Calculated properties

Co1 Ga5 U1 (P4/mmm, no. 123), uniaxial strain ∥ [001]: +3% by r²SCAN -> lowest zone-center optical phonon frequency (negative if imaginary) 101.8 cm^-1
C4 Nb5 Zr1 (P3m1, no. 156) by HSE06 -> lowest zone-center optical phonon frequency (negative if imaginary) -72.14 cm^-1
As1 Bi2 P1 Sc4 (P2/m, no. 10) by MACE-MPA-0 (machine-learned potential) -> lowest zone-center optical phonon frequency (negative if imaginary) 57.04 cm^-1
Ag7 Au1 (C2/m, no. 12) by SevenNet-0 (machine-learned potential) -> lowest zone-center optical phonon frequency (negative if imaginary) 41.80 cm^-1
Cu11 Rh1 (C2/m, no. 12) by GFN1-xTB (tight binding) -> lowest zone-center optical phonon frequency (negative if imaginary) 68.06 cm^-1
Al4 Mo1 (I4/m, no. 87) by HSE06 -> lowest zone-center optical phonon frequency (negative if imaginary) 206.1 cm^-1
Ir1 Rh7 (Fm3̄m, no. 225) by GFN1-xTB (tight binding) -> lowest zone-center optical phonon frequency (negative if imaginary) 101.5 cm^-1
Ni1 Ti7 (Im3̄m, no. 229) by HSE06 -> lowest zone-center optical phonon frequency (negative if imaginary) -260.3 cm^-1